First-principles data

SiC [F-43m], in tension along [100], other stresses relaxed / r²SCAN / distance between the Si-C neighbours that the load stretches most (at 27.5% tensile strain) 2.052 Å / distance between the Si-C neighbours that the load stretches most (at 30% tensile strain) 2.074 Å / distance between the Si-C neighbours that the load stretches most (at 32.5% tensile strain) 2.096 Å / distance between the Si-C neighbours that the load stretches most (at 35% tensile strain) 2.115 Å / distance between the Si-C neighbours that the load stretches most (at 37.5% tensile strain) 2.136 Å / distance between the Si-C neighbours that the load stretches most (at 40% tensile strain) 2.151 Å